Computed values

Formula	Space group	Functional	Result
Cu5O4	P4/mbm, No. 127	r2SCAN+U	shear modulus 31 GPa; Young's modulus 87 GPa
Mg2Sc3ZrON5	Pm, No. 6	AFQMC on cohesion (against r2SCAN)	correction by AFQMC to the cohesive energy -0.01 eV per atom